{"formula": "a-Si₃N₄ with 4.3 NH₂/nm² and 4.3 NH/nm²", "case": "reaction N-H* + BuCCH → N-(BuCCH·H)* (BuCCH = 1-hexyne), 1.16 nm² cell", "xc": "HSE06-D3(BJ)//r2SCAN+rVV10", "remark": "r2SCAN+rVV10 missed its lab check on barriers; its edge-sharing tetrahedra may be unusually reactive; one patch of a glass that a learned potential made; the slab has a lower form", "activation barrier relative to the adsorbed state [eV]": 1.84, "transition-state level, with the zero of energy at the separated reactants [eV]": 0.97}
{"formula": "α-cristobalite SiO₂(101) at a single-silanol coverage of 4.9 groups/nm²", "case": "etch step (*O)Si(OH)3 + HF(g) → *OH + SiF(OH)3(g) (HF breaking the last Si-O back bond; once the site has reacted with 2 H2O), 1.63 nm² cell", "xc": "r2SCAN+rVV10", "remark": "this method missed its lab check on barriers", "Ea (from the adsorbed state) [eV]": 1.42, "transition-state energy minus the sum of the isolated reactant energies [eV]": 0.69, "E(TS) − E(adsorbed products) [eV]": 1.57}